DFT results

Compound	Space group	System	Functional	Remark	Result
HfSiO4	I41/amd	In on Si's site	DD-RSH-CAM	this charge state isn't settled	shortest In–O separation, defect charge +3 1.94 Å; displacement of In from the lattice site in charge state +3 1.68 Å; shortest In–O separation, defect charge +2 1.91 Å; displacement of In from the lattice site in charge state +2 1.43 Å; shortest In–O separation, defect charge -1 1.94 Å; displacement of In from the lattice site in charge state -1 0.00 Å
rutile TiO2	P42/mnm	In on Ti's site	hybrid DFT (HSE06)	-	shortest In–O separation, defect charge +1 2.01 Å; displacement of In from the lattice site in charge state +1 0.32 Å; shortest In–O separation, defect charge 0 2.09 Å; displacement of In from the lattice site in charge state 0 0.06 Å; shortest In–O separation, defect charge -1 2.10 Å; displacement of In from the lattice site in charge state -1 0.01 Å